Simulation summary

## amorphous In-Ga-Zn oxide (In:Ga:Zn = 1:4:1), Ga atom (bonded to 4 O at 1.80 to 1.90 Å), defect-free, quenched sample 1
r²SCAN results
remark: such values missed their lab check; a learned potential made the glass
⁷¹Ga quadrupole coupling constant (C_Q): 22.6 MHz
quadrupolar asymmetry parameter η_Q: 0.17